Formula  Symmetry  Functional  Shear modulus μ [GPa]  Modulus of elasticity in tension [GPa]  Poisson's ratio σ  D$_{calc}$ [g/cc]  Modulus of hydrostatic compression [GPa]  A^U  experimental value
KPr(SO$_4$)$_2$  P-1, triclinic  r²SCAN  27.0  68.7  0.27  3.86  48.7  1.0  density 3.9 g/cm³ (X-ray density)
LaSc$_3$S$_6$  P2$_1$/m, monoclinic  r²SCAN  40.9  105  0.29  3.65  81.6  0.23  -
C$_8$H$_{16}$N$_6$S$_2$  C2/c, monoclinic  r2SCAN+rVV10  6.9  17.0  0.23  1.48  10.5  1.4  -
K$_6$PaO$_6$  R-3, rhombohedral  r²SCAN  16.9  41.7  0.23  3.70  21.4  3.0  -
SrHf2Pt2  I4/mmm  r²SCAN  43.2  114  0.32  11.9  104  0.29  -
Ru$_2$Sb$_3$As  Pm, monoclinic  r²SCAN  92.0  224  0.22  8.73  130  0.51  -
Ba2YAg5S6  C2/m  r²SCAN  23.4  61.9  0.32  5.58  56.8  0.55  -
Hg$_2$V$_2$O$_7$  Pnma, orthorhombic  r²SCAN  34.4  93.0  0.35  7.26  103  0.64  -
Zr$_5$Si$_4$  P6$_3$/mcm, hexagonal  r²SCAN  92.4  226  0.22  5.71  135  0.02  Zr5Si4 (P41212): density 5.682 g/cm³ (X-ray)
Sr2Cu4ZnGe3  P-4m2  r²SCAN  38.5  99.2  0.29  6.47  78.0  0.71  -
ZrTiS$_4$  P-3m1, trigonal  r2SCAN+rVV10  27.6  67.0  0.22  3.51  31.1  4.3  -
C$_2$H$_2$CuN$_3$  P-1, triclinic  r2SCAN+rVV10  12.6  34.2  0.35  2.73  23.6  14  -
Cr$_3$Rh$_4$Ge  I4/mmm, tetragonal  r²SCAN  98.9  254  0.29  9.74  197  0.96  -
LiHgI$_3$  Cmc2$_1$, orthorhombic  r2SCAN+rVV10  6.5  16.9  0.31  5.63  14.5  2.2  -
Mn$_2$ScTaO$_6$  P2$_1$/c, monoclinic  r2SCAN+U  88.5  228  0.29  6.35  180  0.09  -
NbRh$_4$Ga$_5$  P4/mmm, tetragonal  r²SCAN  79.0  209  0.32  10  198  0.14  -